compound; system; functional; remark; result
amorphous SiO2 with 4.1 OH per nm²; reaction O-H* + GaMe3 → O-GaMe2* + CH4 (GaMe3 = trimethylgallium), 1.45 nm² cell; r²SCAN+rVV10; "this method missed its lab check on barriers; one patch of a glass that a learned potential made; the slab has a lower form"; "barrier height measured from the adsorbed state 0.38 eV; transition-state energy referenced to the reactants at infinite separation -0.43 eV"
OH-terminated amorphous InGaZnO4 (6.9 OH/nm²); "reaction O-AlMe2* + H2O → O-AlMe(OH)* + CH4 (co-reactant's ligand exchange; following O-H* + AlMe3 → O-AlMe2* + CH4; the grafted Al is bonded to one O and one OH of the surface), periodic surface cell, 1.16 nm²"; ωB97M-V//r²SCAN+rVV10; "r2SCAN+rVV10 missed its lab check on barriers; one patch of a glass that a learned potential made; other bonds change too; the barrier may be largely the molecule's release from another site"; "ΔE‡ (from the adsorbed state) 0.97 eV; apparent barrier referenced to separated reactants 0.17 eV; reverse reaction barrier relative to the adsorbed product state 1.07 eV"
a-Al2O3 with a surface OH coverage of 7.2 per nm²; "reaction C2H2N3* + H* → triazole at a full inhibitor layer of 1,2,4-triazole (bound by triazole + OH* → C2H2N3* + H2O; 2.7 per nm²), simulation cell cross-section 1.11 nm²"; r²SCAN+rVV10; "this method missed its lab check on layers' densities and losses; one patch of a glass that a learned potential made; the slab has a lower form"; "Ea 2.38 eV; reaction energy ΔE, products in the adsorbed state 1.03 eV; reaction energy ΔE, products fully separated 2.96 eV; E_des of the gaseous product 1.93 eV"
bare Si0.5Ge0.5(100), with buckled dimers (p(2×2)); reaction SiHCl3 → SiHCl2* + Cl*, 1.22 nm² cell; optB88-vdW//r²SCAN+rVV10; "r2SCAN+rVV10 missed its lab check on barriers; a lower path may exist; one random arrangement of the alloy"; "barrier height measured from the adsorbed state 0.40 eV; transition-state energy referenced to the reactants at infinite separation -0.11 eV"
a-HfO2 with a surface OH coverage of 6.7 per nm²; "reaction C6H12BO3* + H* → C6H13BO3 at a full inhibitor layer of pinacolborane (bound by HBpin + H* → BC6H12O2* + H2; 3.3 per nm²), simulation cell cross-section 1.19 nm²"; optB88-vdW//r²SCAN+rVV10; "r2SCAN+rVV10 missed its lab check on layers' densities and losses; one patch of a glass that a learned potential made"; "Ea 1.13 eV; reaction energy ΔE, products in the adsorbed state 0.73 eV; reaction energy ΔE, products fully separated 2.34 eV; E_des of the gaseous product 1.61 eV"
H-terminated Si(111); "reaction SnCl4(g) + H* → SnCl3* + HCl(g) (exchange with a surface group; the two bonds swap partners) at a surface Si atom, slab area 1.15 nm² per cell"; rev-vdW-DF2//r²SCAN+rVV10; "not checked against measurements; other bonds change too"; "intrinsic activation energy (adsorbed state to transition state) 1.54 eV; E(TS) − E(separated reactants) 1.18 eV; reverse barrier height measured from the adsorbed product state 1.78 eV; effective barrier with desorption included (largest climb from any state to a later one along the reaction path) 1.55 eV"
β-Si3N4(0001) with 6.0 Si-H and 6.0 NH per nm²; reaction Si-H* + BuSH → Si-SBu* + H2 (BuSH = butanethiol), 1.50 nm² cell; r²SCAN+rVV10; this method missed its lab check on barriers; "barrier height measured from the adsorbed state 2.02 eV; transition-state energy referenced to the reactants at infinite separation 1.46 eV"
bare molybdenum(110); reaction Si(OH)(OtBu)3 → Si(OtBu)3* + OH* (Si(OH)(OtBu)3 = tris(tert-butoxy)(hydroxy)silane), simulation cell cross-section 1.12 nm²; optB88-vdW//r²SCAN+rVV10; "r2SCAN+rVV10 missed its lab check on barriers; crowded by its periodic images; the adsorbed molecule has a nearly broken bond"; barrier height measured from the adsorbed state -0.02 eV
otherwise H-covered 4H-SiC(0001) with bilayer steps; reaction SiH2Cl2(g) → SiHCl2* + H* (dissociative adsorption) at two neighbouring atoms of a step's edge (bare C and bare C), 2.62 nm² cell; RPBE//r²SCAN+rVV10; "r2SCAN+rVV10 missed its lab check on barriers; a spin crossing wasn't calculated"; "ΔE‡ (from the adsorbed state) 0.38 eV; apparent barrier referenced to separated reactants 0.56 eV; reverse barrier height Eb,rev 3.22 eV; overall energy barrier (largest rise from any state to a later one) 0.56 eV"
clean TiN(100) surface; "reaction [C5H7O2]* + Ru(tmm)(CO)3 → [C5H7O2]Ru(tmm)(CO)2* + CO (Ru(tmm)(CO)3 = tricarbonyl(trimethylenemethane)ruthenium) at a full inhibitor layer of acetylacetone (enol) (bound by Hacac → C5H7O2* + ½ H2; 3.4 per nm²), simulation cell cross-section 1.78 nm²"; optB88-vdW//r²SCAN+rVV10; "not checked against measurements; from a constrained structure, not a true saddle; its electronic state is in doubt"; barrier height measured from the adsorbed state 5.26 eV
Au(111) with 7.7 F per nm² on its terrace; etch step *AuF2 + *F → AuF3(g) (the Au is an adatom, and takes F from the terrace), 1.16 nm² cell; rev-vdW-DF2//r²SCAN+rVV10; "not checked against measurements; a higher saddle may lie on the way; a lower path may exist; a structure isn't fully relaxed"; "Ea 0.65 eV; activation energy of the reverse reaction, measured from the adsorbed products 0.37 eV"
Y2Si2O7 in the amorphous state; reaction Si-O + H2O → Si-OH + H-O of one molecule with one Si-O bond, for the bond that gave the lowest TS in the search; PBE0-D3(BJ) on r²SCAN+rVV10 geometries; "barely checked against measurements; a learned potential made the glass; probably about 0.2 eV too low, to judge by coupled cluster on molecules; the search is unsure in glasses with a metal; the molecule may have easier ways to react; the attacked bond doesn't fully break; a higher saddle may lie on the way; includes the molecule's move from another atom, where it may react more easily"; reaction barrier measured from the molecule's most stable state beside the bond 0.94 eV
(110) ZnF2 surface; ligand transfer F* + AlCl(CH3)2 → Cl* + AlF(CH3)2, which hands Cl to a top Zn atom (originally bonded to 5 F), 1.65 nm^2 surface supercell; ωB97M-V//r²SCAN+rVV10; "r2SCAN+rVV10 missed its lab check on barriers; a higher saddle may lie on the way; a lower path may exist"; "barrier height measured from the adsorbed state 0.35 eV; energy of the TS referenced to the separated reactants -1.75 eV; activation energy of the reverse reaction, measured from the adsorbed products 0.04 eV"
GaN(10-10) with full NH2 coverage of the surface Ga sites and full H coverage of the surface N sites (one per site); "reaction N-GaMe2* + NH3 → N-GaMe(NH2)* + CH4 (co-reactant's ligand exchange; following N-H* + GaMe3 → N-GaMe2* + CH4; the grafted Ga is bonded to one N and one NH2 of the surface), periodic surface cell, 0.99 nm²"; ωB97M-V//r²SCAN+rVV10; r2SCAN+rVV10 missed its lab check on barriers; "ΔE‡ (from the adsorbed state) 2.22 eV; apparent barrier referenced to separated reactants 1.75 eV; reverse reaction barrier relative to the adsorbed product state 2.04 eV"
H-covered diamond(111); reaction H(g) + H* → H2(g) (abstraction by a radical) at a surface C atom, periodic surface cell, 0.88 nm²; r²SCAN+rVV10; this method missed its lab check on barriers; "ΔE‡ (from the adsorbed state) 0.08 eV; apparent barrier referenced to separated reactants -0.05 eV; reverse reaction barrier relative to the adsorbed product state 0.29 eV; overall reaction barrier, maximum energy rise from any state to a subsequent state, including product desorption 0.08 eV"
W(110) with 5.3 Cl per nm² on its terrace; etch step *WOCl + *Cl → WOCl2(g) (the W is an adatom, and takes Cl from the terrace), 1.13 nm² cell; r²SCAN+rVV10; not checked against measurements; "Ea 0.98 eV; activation energy of the reverse reaction, measured from the adsorbed products 0.30 eV"